Calculated properties

At the r2SCAN+rVV10 level, a loss peak (mostly the bend of OH bonded to three Al) in the infrared difference spectrum (after less before, reacting groups only, field normal to the surface, 20 cm-1 line width) of the step O-H* + HfCl4 → O-HfCl3* + HCl on OH-terminated amorphous Al2O3 (7.2 OH nm⁻²) (1.1 nm² cell) (remark: such values missed their lab check in r2SCAN+rVV10; one small patch, and a learned potential made the glass; other bonds also changed, which the equation doesn't show; the product may have lower forms) shows a harmonic wavenumber of 1132 cm-1.